First-principles data

PBE run on Ba2TiTaO6 in P4/mmm, -2% biaxial strain in the (100) plane finished: density of states within about 0.2 eV of the Fermi energy = 0.220 states/eV per atom, energy difference ΔE with respect to the unstrained lattice = 12.35 meV atom⁻¹, mean in-plane stress σ∥ (positive = tensile) = -7.556 GPa
rev-vdW-DF2 run on TaW3S7Se in P3m1, +3% biaxial strain in the (0001) plane, other dimensions held finished: density of states within about 0.4 eV of the Fermi energy = 0.184 states/eV per atom, energy difference ΔE with respect to the unstrained lattice = 28.51 meV atom⁻¹, mean in-plane stress σ∥ (positive = tensile) = 7.586 GPa
PBEsol run on NZr₃ in No. 167 finished: enthalpy of formation = -1.0 eV per atom
MACE-MPA-0 (machine-learned potential) run on O₈PbSi₂Sn in No. 44 finished: enthalpy of formation = -1.9 eV per atom
SevenNet-l3i5 (machine-learned potential) run on NiPd in No. 59 finished: atomic volume = 13 Å³/atom
PBE+D3(BJ) run on ordered Sn₁.₅Ge₁.₅N₄ in No. 166, (0001)-plane biaxial strain: +0.75% finished: CBM effective mass = 0.12 m_e
PBE run on ordered Ta₀.₅Nb₀.₅As₀.₅P₀.₅ in No. 44 finished: lattice parameter along the a axis = 3.390 Å, unit-cell edge length b = 3.418 Å, c = 11.61 Å, density ρ = 9.374 g/cm³, mean nearest-neighbour (NN) spacing = 2.563 Å, minimum first-shell distance around P = 2.532 Å
HSEsol run on SnGeO2, sheet, +1.2% uniaxial strain along a shortest lattice vector finished: theoretical direct gap Eg,dir = 4.051 eV
PBE run on GeSi₁₀Sn in No. 8, (010)-plane biaxial strain: -1.2% finished: largest Sn–ligand distance in the first coordination shell = 2.557 Å, relative change in the (010) interplanar spacing = 0.645 %
LAK run on KLaO₆TiZr in No. 82, +3% biaxial strain in (001), no Poisson relaxation finished: theoretical band gap Eg = 2.9 eV
PBEsol run on Mn2NCl in P-4m2 finished: magnetic moment = 1.3 μ_B/atom
PBEsol run on LiMgSn in No. 216 finished: lattice parameter along the a axis = 6.343 Å, density ρ = 3.903 g/cm³, mean nearest-neighbour (NN) spacing = 2.747 Å, minimum first-shell distance around Li = 2.747 Å, largest Li–ligand distance in the first coordination shell = 2.747 Å